Task: estimate the r2SCAN-D4//ωB97X-D3(BJ) result for the gas-phase dissociation GeHCl2 → GeCl2 + H (remark: not checked against measurements).
Answer: bond strength (BDE, 0 K) 1.40 eV

Q: What does r2SCAN-D4//ωB97X-D3(BJ) give for cleavage of the AsS–S bond in gas-phase AsS<sub>2</sub> (remark: not checked against measurements)?
A: The bond strength (BDE, 0 K) is 2.92 eV.

Q: What does ωB97M-V//ωB97X-D3(BJ) give for MgI(OH) → MgI + OH (gas phase) (remark: not checked against measurements)?
A: The bond strength (BDE, 0 K) is 4.63 eV.

Task: estimate the PBE0-D3(BJ)//ωB97X-D3(BJ) result for the gas-phase dissociation BH2(SMe) → BH(SMe) + H (remark: not checked against measurements).
Answer: bond strength (BDE, 0 K) 4.23 eV

Task: estimate the ωB97M-V//ωB97X-D3(BJ) result for the gas-phase dissociation InCl2(NHtBu) → InCl2 + NHtBu (remark: not checked against measurements).
Answer: bond strength (BDE, 0 K) 2.75 eV

Task: estimate the B2GP-PLYP-D3(BJ)//ωB97X-D3(BJ) result for FeCl<sub>2</sub>(CO)<sub>3</sub> → FeCl<sub>2</sub>(CO)<sub>2</sub> + CO (gas phase) (remark: not checked against measurements; a ground state's spin is unsure).
Answer: bond strength (BDE, 0 K) 0.18 eV

Task: estimate the B2GP-PLYP-D3(BJ)//ωB97X-D3(BJ) result for the gas-phase dissociation CuH(vtms) → CuH + SiMe3(vinyl) (vtms: vinyltrimethylsilane) (remark: not checked against measurements).
Answer: bond strength (BDE, 0 K) 1.37 eV

Task: estimate the ωB97M-V//ωB97X-D3(BJ) result for the gas-phase dissociation Sn(OH)(acac) → Sn(acac) + OH (acac: acetylacetonato) (remark: not checked against measurements).
Answer: bond strength (BDE, 0 K) 4.08 eV

Q: What does PBE0-D3(BJ)//ωB97X-D3(BJ) give for the gas-phase dissociation nBuSH → CH3CH2CH2CHSH + H (parent molecule: 1-butanethiol) (remark: not checked against measurements)?
A: The bond strength (BDE, 0 K) is 3.79 eV.

Task: estimate the PBE0-D3(BJ)//ωB97X-D3(BJ) result for cleavage of the SiBrI<sub>2</sub>–H bond in gas-phase SiHBrI<sub>2</sub> (remark: not checked against measurements).
Answer: bond strength (BDE, 0 K) 3.38 eV

Q: What does r2SCAN-D4//ωB97X-D3(BJ) give for the gas-phase dissociation Cu(acac)(C2H4) → Cu(C2H4) + acac (acac: acetylacetonato) (remark: not checked against measurements)?
A: The bond strength (BDE, 0 K) is 5.04 eV.

Task: estimate the PBE0-D3(BJ)//ωB97X-D3(BJ) result for the gas-phase dissociation tBuOH → tBu + OH (parent molecule: tert-butanol) (remark: not checked against measurements).
Answer: bond strength (BDE, 0 K) 3.83 eV